{"compound": "perovskite BaTiO3", "system": "(111) film clamped to the lattice of SrRuO3, space group R3m, pseudocubic axes a ≤ b ≤ c", "method": "PBEsol", "remark": "the same calculation in PBEsol on the r2SCAN+rVV10 structure missed its lab check", "a-axis high-frequency permittivity ε_∞": 6.26, "ε_∞ (E ∥ b)": 6.26, "electronic (ion-clamped) permittivity along c": 6.28}
{"compound": "the gas-phase reaction cyclo[CH2CH2CH2CH2CH2CH2CHCH] → cyclo[CH2CH2CH2CH2CHCHCHCH] + H2", "method": "rev-vdW-DF2//PBE0-D3(BJ)", "remark": "the same calculation in ωB97M-V missed its lab check on main-group barriers", "ΔH‡ at 298 K for one step [kJ mol⁻¹]": 222.0}